SrZnSSe (R3m) by SCAN+rVV10 → energy of formation -1.38 eV per atom
Al7Sb5As2 (R3m), at 1.5 GPa by HSE06 hybrid DFT → volume 26.8 Å³ per atom
InGaAl5Sb7 (R3m) by HSE06 hybrid DFT → bulk modulus 54 GPa
AsOF (P2_1), -0.5% biaxial strain in the (010) plane by AK13 → mean electron mass 1.44 electron masses
Ca2UCdO6 (Fm-3m) by HSE06 hybrid DFT → volume 15.1 Å³ per atom
Y4Co4InGa (C2), spins ferromagnetic by rMS-RPBEl → calculated band gap 0.00 eV
In2Al3As3Sb2 (Imm2) by PET-OMat-S (machine-learned potential) → shear modulus (Hill average) 27.12 GPa, Young's modulus (Hill average) 69.33 GPa, Poisson's ratio (Hill average) 0.278, Vickers hardness (empirical estimate) 4.096 GPa, longitudinal speed of sound in a polycrystal 4.400 km/s, transverse speed of sound in a polycrystal 2.440 km/s
Li2InNiF8 (Cmmm), at 6 GPa by r2SCAN meta-GGA → net moment 0.08 μB per atom
MgZrRhIn (F-43m) by GGA-PBEsol → mean electron mass 0.73 electron masses
Ag2CdGeO3Se (Cm) by HSE06 hybrid DFT → volume 17.3 Å³ per atom
CsPtO6I (P312) by HSE06 hybrid DFT → calculated smallest direct gap 3.607 eV
Ag3GeF7 (R3m) by HSE06 hybrid DFT → calculated smallest direct gap 2.807 eV, median energy of the optical transitions 11.88 eV
FeCoIn (I4mm) by WC → density of states within about 0.2 eV of the Fermi level 0.745 states/eV per atom, mean Fermi velocity 3.446 10⁵ m/s, spin polarisation near the Fermi level -48.12 %, largest spin moment on one atom 2.449 μB, magnetocrystalline anisotropy (positive for an easy axis) -0.028 meV/atom, magnetocrystalline anisotropy per volume (positive for an easy axis) -0.323 MJ/m³
CuZnTe2 (P3m1) by SevenNet-l3i5 (machine-learned potential) → elastic constant C44 8.15 GPa, Poisson's ratio (Hill average) 0.404, longitudinal speed of sound in a polycrystal 3.147 km/s, transverse speed of sound in a polycrystal 1.264 km/s, elastic Debye temperature 141.3 K
TaMnPtRh (I-4m2) by GGA-PBEsol → net moment 0.00 μB per atom
Ca2PN3 (Cmce) by r2SCAN meta-GGA → mean electron mass 0.59 electron masses